Computed values

[rev-vdW-DF2] (101) surface of α-cristobalite SiO2 with 4.9 Q³ silanols/nm², band of the C-H stretch of CH3 bonded to N (the higher in wavenumber of 2 such; one mode per cell) at the reacting site after the step Zr-O-H* + Hf(NMe2)4 → Zr-O-Hf(NMe2)3* + HNMe2 (earlier: ZrCl4 binds at O-H and loses Cl as HCl, then H2O replaces the grafted group's Cl with OH, releasing HCl (three times)), 1.6 nm² supercell (remark: not checked against measurements; the product may have lower forms): IR band intensity per simulation cell (electric field along the surface normal) = 18 km/mol